{"compound": "gas-phase ion-pair formation e⁻ + AsH2(NHtBu) → AsH2⁻ + NHtBu⁺ (rearranged) + e⁻", "method": "B2GP-PLYP-D3(BJ)//ωB97X-D3(BJ)", "remark": "not checked against measurements", "thermochemical onset at 0 K [eV]": 6.31}
{"compound": "gas-phase dissociative electron attachment e⁻ + SiMe2(NH2) → SiMe2⁻ + NH2", "method": "PBE0-D3(BJ)//ωB97X-D3(BJ)", "remark": "not checked against measurements", "thermochemical onset at 0 K [eV]": 2.99}
{"compound": "the gas-phase dissociative electron attachment e⁻ + Sn(SiMe3)Cl3 → Sn(SiMe3)Cl2 + Cl⁻", "method": "ωB97M-V//ωB97X-D3(BJ)", "remark": "not checked against measurements", "thermochemical onset at 0 K [eV]": 0.16}
{"compound": "the gas-phase dissociative ionization e⁻ + CF3CF2CH3 → CF3CF2CH2 + H⁺ + 2 e⁻", "system": "parent molecule: 1,1,1,2,2-pentafluoropropane", "method": "r2SCAN-D4//ωB97X-D3(BJ)", "thermochemical onset at 0 K [eV]": 17.85}
{"compound": "gas-phase dissociative ionization e⁻ + Nb(NtBu)H2 → NbH2⁺ (rearranged) + NtBu + 2 e⁻", "method": "CCSD(T)//ωB97X-D3(BJ)", "remark": "not checked against measurements; a large triples correction", "thermochemical onset at 0 K [eV]": 13.10}
{"compound": "gas-phase dissociative electron attachment e⁻ + BHMe2 → BMe2⁻ + H", "method": "B2GP-PLYP-D3(BJ)//ωB97X-D3(BJ)", "remark": "not checked against measurements", "thermochemical onset at 0 K [eV]": 4.39}
{"compound": "gas-phase dissociative ionization e⁻ + AlCl2(NHtBu) → AlCl(NHtBu)⁺ (rearranged) + Cl + 2 e⁻", "method": "PBE0-D3(BJ)//ωB97X-D3(BJ)", "remark": "not checked against measurements", "thermochemical onset at 0 K [eV]": 11.51}
{"compound": "gas-phase dissociative electron attachment e⁻ + Cu(OH)(dmap) → Cu(OH)⁻ + dmap", "system": "dmap: 1-dimethylamino-2-propoxo", "method": "B2GP-PLYP-D3(BJ)//ωB97X-D3(BJ)", "remark": "not checked against measurements", "thermochemical onset at 0 K [eV]": 1.95}
{"compound": "the gas-phase dissociative electron attachment e⁻ + MeCp → C5H4⁻ (SMILES [C]1C=CC=C1) + CH3", "system": "parent molecule: methylcyclopentadienyl radical", "method": "r2SCAN-D4//ωB97X-D3(BJ)", "remark": "not checked against measurements", "thermochemical onset at 0 K [eV]": 2.55}
{"compound": "the gas-phase dissociative ionization e⁻ + MoCl(CO)5 → MoCl(CO)4 + CO⁺ + 2 e⁻", "method": "ωB97M-V//ωB97X-D3(BJ)", "remark": "not checked against measurements", "thermochemical onset at 0 K [eV]": 15.27}
{"compound": "gas-phase dissociative electron attachment e⁻ + TiF(NMe2) → TiF + NMe2⁻", "method": "B2GP-PLYP-D3(BJ)//ωB97X-D3(BJ)", "remark": "not checked against measurements", "thermochemical onset at 0 K [eV]": 3.14}
{"compound": "the gas-phase dissociative ionization e⁻ + NCl2Br → NClBr + Cl⁺ + 2 e⁻", "method": "ωB97M-V//ωB97X-D3(BJ)", "remark": "not checked against measurements", "thermochemical onset at 0 K [eV]": 14.54}
{"compound": "gas-phase dissociative ionization e⁻ + SiPhCl2 → SiCl2⁺ + Ph + 2 e⁻", "method": "PBE0-D3(BJ)//ωB97X-D3(BJ)", "remark": "not checked against measurements", "thermochemical onset at 0 K [eV]": 12.04}
{"compound": "the gas-phase dissociative electron attachment e⁻ + AlMe2I → AlMeI⁻ + CH3", "method": "CCSD(T)//ωB97X-D3(BJ)", "remark": "not checked against measurements", "thermochemical onset at 0 K [eV]": 1.63}
{"compound": "BCl2(PH3)⁻ formation by electron attachment to gas-phase BCl3(PH3) with loss of a neutral chlorine atom", "method": "ωB97M-V//ωB97X-D3(BJ)", "remark": "not checked against measurements", "thermochemical onset at 0 K [eV]": 3.52}
{"compound": "OH⁻ formation via Al atom loss upon electron attachment to gas-phase Al(OH)", "method": "r2SCAN-D4//ωB97X-D3(BJ)", "remark": "not checked against measurements", "thermochemical onset at 0 K [eV]": 3.84}
{"compound": "gas-phase dissociative electron attachment e⁻ + SeCl(NMe2) → Se(NMe2) + Cl⁻", "method": "r2SCAN-D4//ωB97X-D3(BJ)", "remark": "not checked against measurements", "thermochemical onset at 0 K [eV]": -1.00}
{"compound": "gas-phase reaction e + TaH2F → TaH2 + F⁺ + 2e", "method": "r2SCAN-D4//ωB97X-D3(BJ)", "remark": "not checked against measurements; a ground state's spin is unsure", "thermochemical onset at 0 K [eV]": 24.41}
{"compound": "gas-phase dissociative electron attachment e⁻ + SnMe(NH2)3 → SnMe(NH2)2 + NH2⁻", "method": "CCSD(T)//ωB97X-D3(BJ)", "remark": "not checked against measurements", "thermochemical onset at 0 K [eV]": 2.52}
{"compound": "electron-induced dipolar dissociation of gaseous XeF2 into F⁻ and XeF⁺", "method": "r2SCAN-D4//ωB97X-D3(BJ)", "remark": "not checked against measurements", "thermochemical onset at 0 K [eV]": 9.76}
{"compound": "dissociative electron attachment to gas-phase RhClBr yielding Br⁻ and RhCl", "method": "CCSD(T)//ωB97X-D3(BJ)", "remark": "not checked against measurements", "thermochemical onset at 0 K [eV]": -0.62}
{"compound": "the gas-phase dissociative electron attachment e⁻ + tBuF → CH3CFCH3 + CH3⁻", "system": "parent molecule: tert-butyl fluoride", "method": "CCSD(T)//ωB97X-D3(BJ)", "remark": "not checked against measurements", "thermochemical onset at 0 K [eV]": 3.80}
{"compound": "the gas-phase dissociative electron attachment e⁻ + LaFCl2 → LaCl2 + F⁻", "method": "CCSD(T)//ωB97X-D3(BJ)", "remark": "not checked against measurements", "thermochemical onset at 0 K [eV]": 3.46}
{"compound": "gas-phase ion-pair formation e⁻ + SiMe3(NH2) → SiMe3⁺ + NH2⁻ + e⁻", "method": "r2SCAN-D4//ωB97X-D3(BJ)", "remark": "not checked against measurements", "thermochemical onset at 0 K [eV]": 10.10}